{"formula": "AgNi2Al", "sg": "P3m1", "case": "-3.6% biaxial strain in the (10-10) plane, other dimensions held", "xc": "MACE-MPA-0 (machine-learned potential)", "elastic strain energy [meV per atom]": 39.05, "average of the two in-plane principal stresses (tension taken as positive) [GPa]": -14.14}
{"formula": "Ga2TeSe", "sg": "P-6m2", "xc": "rSCAN", "hole effective mass (harmonic mean over directions) [m_0]": 0.212}
{"formula": "SnSi₁₁", "sg": "Cm", "case": "P = 8 GPa", "xc": "r2SCAN meta-GGA", "average volume per atom [Å³ per atom]": 21.0}
{"formula": "TaLaP₂I₂", "sg": "R3̄m", "xc": "rev-vdW-DF2", "calculated E_g [eV]": 0.00}
{"formula": "SnScSbTe₄", "case": "2D slab", "xc": "DFT-LDA", "remark": "doubtful", "electron affinity (EA) [eV]": 4.01}
{"formula": "2H-SiGe", "xc": "HSE06 hybrid DFT", "calculated E_g [eV]": 1.01, "experiment": "Si0.5Ge0.5 (alloy, amorphous): optical gap = 1.45 eV (film, hydrogenated a-Si,Ge:H, about 50 at.% Ge, glow discharge, Tauc plot)"}
{"formula": "Sn₂Ni₃Sb₂", "sg": "C2/m", "case": "(001) in-plane biaxial strain of -1%", "xc": "DFT (PBEsol)", "density of states within about 0.2 eV of the Fermi energy [states/eV per atom]": 0.439}
{"formula": "K₄SbTaO₆", "sg": "P3", "xc": "DFT-LDA", "remark": "doubtful", "CBM effective mass [m_0]": 1.42}
{"formula": "CaMg2Bi2", "sg": "P-3m1", "case": "+3% uniaxial strain along [0001]", "xc": "r2SCAN meta-GGA", "frequency of the lowest Γ-point optical mode (negative values denote imaginary frequencies) [1/cm]": 56.90}
{"formula": "Nb₃TaO₈", "sg": "Pmmm", "case": "(010)-plane biaxial strain: +2%, cell clamped out of plane", "xc": "DFT (PBE)", "average nearest-neighbor distance [Å]": 2.060, "minimum first-shell coordination distance d_min of O [Å]": 2.036, "longest O bond length in the first coordination shell [Å]": 2.134}
{"formula": "GaCu₆Si", "sg": "Pmm2", "xc": "PBEsol+D3(BJ)", "remark": "doubtful: it includes the strain energy of another functional's geometry", "ΔH_f [eV atom⁻¹]": -0.15}
{"formula": "tetragonal CuSrO₂", "xc": "DFT (PBEsol)", "ΔH_f [eV atom⁻¹]": -1.81}